First-principles data

RPBE at r2SCAN's lattice predicts that the Mg–Ti complex (Mg(Si)–Ti(Si)) in beta-silicon nitride (q = -1, point group C1) has a mean distance from Mg to 3 N neighbours (for the defect's Mg) of 1.932 Å.